Within r²SCAN, GeNb3S6 [P63/mcm] is found to have a plasma frequency of 2.31 eV, a rms Fermi velocity of 3.75 ×10⁵ m/s, a resistivity times mean free path of 35.2 ×10⁻¹⁶ Ω m², a lowest plasma frequency of 0.63 eV, a highest plasma frequency of 2.80 eV and a resistivity times mean free path along best axis of 24.1 ×10⁻¹⁶ Ω m².
hexagonal Zr2ZnAl3 [P6_3/mmc] was studied in r²SCAN, where its plasma frequency equals 2.83 eV, its rms Fermi velocity equals 3.17 ×10⁵ m/s, its resistivity times mean free path equals 22.3 ×10⁻¹⁶ Ω m², its lowest plasma frequency equals 2.53 eV, its highest plasma frequency equals 3.34 eV and its resistivity times mean free path along best axis equals 17.2 ×10⁻¹⁶ Ω m².
Within r²SCAN, monoclinic Sc2Pd2Ga3 [C2/m] is found to have a plasma frequency of 4.02 eV, a rms Fermi velocity of 4.41 ×10⁵ m/s, a resistivity times mean free path of 15.5 ×10⁻¹⁶ Ω m², a lowest plasma frequency of 2.90 eV, a highest plasma frequency of 4.51 eV and a resistivity times mean free path along best axis of 11.7 ×10⁻¹⁶ Ω m².
Within r²SCAN, hexagonal MgMn4GaC2 [P-6m2] is found to have a plasma frequency of 2.27 eV, a rms Fermi velocity of 2.83 ×10⁵ m/s, a resistivity times mean free path of 27.9 ×10⁻¹⁶ Ω m², a lowest plasma frequency of 2.24 eV, a highest plasma frequency of 2.29 eV and a resistivity times mean free path along best axis of 26.3 ×10⁻¹⁶ Ω m².
Within r²SCAN, rhombohedral LiMgPd4Sn2 [R-3m] is found to have a plasma frequency of 7.00 eV, a rms Fermi velocity of 9.28 ×10⁵ m/s, a resistivity times mean free path of 9.73 ×10⁻¹⁶ Ω m², a lowest plasma frequency of 6.64 eV, a highest plasma frequency of 7.17 eV and a resistivity times mean free path along best axis of 9.32 ×10⁻¹⁶ Ω m².
LaMg5Sb4 [P-3m1] was studied in r2SCAN+rVV10, where its plasma frequency equals 2.56 eV, its rms Fermi velocity equals 5.20 ×10⁵ m/s, its resistivity times mean free path equals 40.5 ×10⁻¹⁶ Ω m², its lowest plasma frequency equals 0.81 eV, its highest plasma frequency equals 3.08 eV and its resistivity times mean free path along best axis equals 28.3 ×10⁻¹⁶ Ω m².
Ba8Pd2Pt [C2/m] was studied in r²SCAN, where its plasma frequency equals 1.84 eV, its rms Fermi velocity equals 3.05 ×10⁵ m/s, its resistivity times mean free path equals 46.8 ×10⁻¹⁶ Ω m², its lowest plasma frequency equals 1.53 eV, its highest plasma frequency equals 2.22 eV and its resistivity times mean free path along best axis equals 32.8 ×10⁻¹⁶ Ω m².
orthorhombic Sc4InS2 [Cmcm] was studied in r²SCAN, where its plasma frequency equals 2.70 eV, its rms Fermi velocity equals 2.98 ×10⁵ m/s, its resistivity times mean free path equals 20.9 ×10⁻¹⁶ Ω m², its lowest plasma frequency equals 1.84 eV, its highest plasma frequency equals 3.39 eV and its resistivity times mean free path along best axis equals 13.6 ×10⁻¹⁶ Ω m².
monoclinic Mg17GaAl11 [Cm] was studied in r²SCAN, where its plasma frequency equals 4.22 eV, its rms Fermi velocity equals 6.51 ×10⁵ m/s, its resistivity times mean free path equals 19.8 ×10⁻¹⁶ Ω m², its lowest plasma frequency equals 4.18 eV, its highest plasma frequency equals 4.26 eV and its resistivity times mean free path along best axis equals 19.5 ×10⁻¹⁶ Ω m².
Within r²SCAN, Y4Mg3Cu [P4/mmm] is found to have a plasma frequency of 2.98 eV, a rms Fermi velocity of 3.50 ×10⁵ m/s, a resistivity times mean free path of 20.9 ×10⁻¹⁶ Ω m², a lowest plasma frequency of 2.95 eV, a highest plasma frequency of 3.04 eV and a resistivity times mean free path along best axis of 19.3 ×10⁻¹⁶ Ω m².
Within r²SCAN, SrP2 [P21/m] is found to have a plasma frequency of 2.71 eV, a rms Fermi velocity of 5.63 ×10⁵ m/s, a resistivity times mean free path of 41.9 ×10⁻¹⁶ Ω m², a lowest plasma frequency of 1.62 eV, a highest plasma frequency of 4.01 eV and a resistivity times mean free path along best axis of 23.0 ×10⁻¹⁶ Ω m².
Within r2SCAN+rVV10, rhombohedral Rb3PbPu3S8 [R-3m] is found to have a plasma frequency of 0.24 eV, a rms Fermi velocity of 0.34 ×10⁵ m/s, a resistivity times mean free path of 369 ×10⁻¹⁶ Ω m², a lowest plasma frequency of 0.03 eV, a highest plasma frequency of 0.29 eV and a resistivity times mean free path along best axis of 248 ×10⁻¹⁶ Ω m².
Within r²SCAN, Mg2Au8Al [Immm] is found to have a plasma frequency of 6.24 eV, a rms Fermi velocity of 9.67 ×10⁵ m/s, a resistivity times mean free path of 13.0 ×10⁻¹⁶ Ω m², a lowest plasma frequency of 5.39 eV, a highest plasma frequency of 6.99 eV and a resistivity times mean free path along best axis of 10.7 ×10⁻¹⁶ Ω m².
monoclinic AgCu2O2(SO4)2 [C2/m] was studied in r²SCAN, where its plasma frequency equals 0.35 eV, its rms Fermi velocity equals 1.21 ×10⁵ m/s, its resistivity times mean free path equals 511 ×10⁻¹⁶ Ω m², its lowest plasma frequency equals 0.06 eV, its highest plasma frequency equals 0.51 eV and its resistivity times mean free path along best axis equals 249 ×10⁻¹⁶ Ω m².
monoclinic Mg2Pd2Zn3 [C2/m] was studied in r²SCAN, where its plasma frequency equals 6.10 eV, its rms Fermi velocity equals 9.29 ×10⁵ m/s, its resistivity times mean free path equals 13.0 ×10⁻¹⁶ Ω m², its lowest plasma frequency equals 4.69 eV, its highest plasma frequency equals 7.20 eV and its resistivity times mean free path along best axis equals 9.89 ×10⁻¹⁶ Ω m².
monoclinic La6Mg2Ag [C2/m] was studied in r²SCAN, where its plasma frequency equals 2.23 eV, its rms Fermi velocity equals 2.43 ×10⁵ m/s, its resistivity times mean free path equals 25.9 ×10⁻¹⁶ Ω m², its lowest plasma frequency equals 2.02 eV, its highest plasma frequency equals 2.46 eV and its resistivity times mean free path along best axis equals 22.3 ×10⁻¹⁶ Ω m².
Within r²SCAN, trigonal Mg4Ag2Zn3 [P-3m1] is found to have a plasma frequency of 7.10 eV, a rms Fermi velocity of 11.9 ×10⁵ m/s, a resistivity times mean free path of 12.1 ×10⁻¹⁶ Ω m², a lowest plasma frequency of 6.24 eV, a highest plasma frequency of 7.49 eV and a resistivity times mean free path along best axis of 10.9 ×10⁻¹⁶ Ω m².
orthorhombic Y2CoO5 [Pnma] was studied in r2SCAN+U, where its plasma frequency equals 0.94 eV, its rms Fermi velocity equals 1.92 ×10⁵ m/s, its resistivity times mean free path equals 118 ×10⁻¹⁶ Ω m², its lowest plasma frequency equals 0.40 eV, its highest plasma frequency equals 1.33 eV and its resistivity times mean free path along best axis equals 65.0 ×10⁻¹⁶ Ω m².
AuNpN [P4/nmm] was studied in r²SCAN, where its plasma frequency equals 2.24 eV, its rms Fermi velocity equals 2.77 ×10⁵ m/s, its resistivity times mean free path equals 36.5 ×10⁻¹⁶ Ω m², its lowest plasma frequency equals 0.85 eV, its highest plasma frequency equals 2.67 eV and its resistivity times mean free path along best axis equals 25.7 ×10⁻¹⁶ Ω m².
cubic Ca8N [Fm-3m] was studied in r²SCAN, where its plasma frequency equals 2.64 eV, its rms Fermi velocity equals 3.61 ×10⁵ m/s, its resistivity times mean free path equals 28.8 ×10⁻¹⁶ Ω m² and its spin polarisation of current equals -48 %.
Within r²SCAN, tetragonal CaCu4Si3 [P4/mmm] is found to have a plasma frequency of 6.06 eV, a rms Fermi velocity of 7.91 ×10⁵ m/s, a resistivity times mean free path of 10.9 ×10⁻¹⁶ Ω m², a lowest plasma frequency of 5.48 eV, a highest plasma frequency of 6.34 eV and a resistivity times mean free path along best axis of 10.3 ×10⁻¹⁶ Ω m².
monoclinic Zr2TaSe6 [C2/m] was studied in r2SCAN+rVV10, where its plasma frequency equals 2.62 eV, its rms Fermi velocity equals 4.52 ×10⁵ m/s, its resistivity times mean free path equals 34.6 ×10⁻¹⁶ Ω m², its lowest plasma frequency equals 0.99 eV, its highest plasma frequency equals 3.54 eV and its resistivity times mean free path along best axis equals 20.7 ×10⁻¹⁶ Ω m².
Within r²SCAN, monoclinic Ti2Ni4Zn3 [C2/m] is found to have a plasma frequency of 2.53 eV, a rms Fermi velocity of 2.77 ×10⁵ m/s, a resistivity times mean free path of 24.0 ×10⁻¹⁶ Ω m², a lowest plasma frequency of 1.84 eV, a highest plasma frequency of 3.11 eV and a resistivity times mean free path along best axis of 16.6 ×10⁻¹⁶ Ω m².
Within r²SCAN, hexagonal ScMgAu2Si2 [P-6m2] is found to have a plasma frequency of 4.53 eV, a rms Fermi velocity of 6.71 ×10⁵ m/s, a resistivity times mean free path of 17.8 ×10⁻¹⁶ Ω m², a lowest plasma frequency of 4.17 eV, a highest plasma frequency of 4.71 eV and a resistivity times mean free path along best axis of 16.8 ×10⁻¹⁶ Ω m².
monoclinic Y2GaSi2 [C2/m] was studied in r²SCAN, where its plasma frequency equals 2.85 eV, its rms Fermi velocity equals 4.13 ×10⁵ m/s, its resistivity times mean free path equals 27.3 ×10⁻¹⁶ Ω m², its lowest plasma frequency equals 2.51 eV, its highest plasma frequency equals 3.36 eV and its resistivity times mean free path along best axis equals 19.5 ×10⁻¹⁶ Ω m².
tetragonal LaZnIn3 [I-4m2] was studied in r²SCAN, where its plasma frequency equals 3.52 eV, its rms Fermi velocity equals 6.64 ×10⁵ m/s, its resistivity times mean free path equals 28.3 ×10⁻¹⁶ Ω m², its lowest plasma frequency equals 2.76 eV, its highest plasma frequency equals 3.84 eV and its resistivity times mean free path along best axis equals 25.1 ×10⁻¹⁶ Ω m².
CaYPdAu [F-43m] was studied in r²SCAN, where its plasma frequency equals 6.14 eV, its rms Fermi velocity equals 7.55 ×10⁵ m/s and its resistivity times mean free path equals 10.1 ×10⁻¹⁶ Ω m².
orthorhombic MgPtZn [Amm2] was studied in r²SCAN, where its plasma frequency equals 5.88 eV, its rms Fermi velocity equals 9.19 ×10⁵ m/s, its resistivity times mean free path equals 13.5 ×10⁻¹⁶ Ω m², its lowest plasma frequency equals 5.03 eV, its highest plasma frequency equals 6.88 eV and its resistivity times mean free path along best axis equals 10.1 ×10⁻¹⁶ Ω m².
Within r2SCAN+rVV10, monoclinic HgIn4Te3 [P2/c] is found to have a plasma frequency of 2.73 eV, a rms Fermi velocity of 5.17 ×10⁵ m/s, a resistivity times mean free path of 36.7 ×10⁻¹⁶ Ω m², a lowest plasma frequency of 2.60 eV, a highest plasma frequency of 2.88 eV and a resistivity times mean free path along best axis of 34.0 ×10⁻¹⁶ Ω m².
Within r²SCAN, rhombohedral BaCa2Au9 [R-3m] is found to have a plasma frequency of 3.88 eV, a rms Fermi velocity of 5.85 ×10⁵ m/s, a resistivity times mean free path of 21.6 ×10⁻¹⁶ Ω m², a lowest plasma frequency of 3.67 eV, a highest plasma frequency of 4.27 eV and a resistivity times mean free path along best axis of 19.2 ×10⁻¹⁶ Ω m².
monoclinic TiTeS [P2_1/m] was studied in r2SCAN+rVV10, where its plasma frequency equals 1.77 eV, its rms Fermi velocity equals 3.60 ×10⁵ m/s, its resistivity times mean free path equals 63.5 ×10⁻¹⁶ Ω m², its lowest plasma frequency equals 0.68 eV, its highest plasma frequency equals 2.32 eV and its resistivity times mean free path along best axis equals 44.5 ×10⁻¹⁶ Ω m².
Within r²SCAN, cubic Cr3Ni [Pm-3n] is found to have a plasma frequency of 2.24 eV, a rms Fermi velocity of 1.92 ×10⁵ m/s and a resistivity times mean free path of 19.7 ×10⁻¹⁶ Ω m².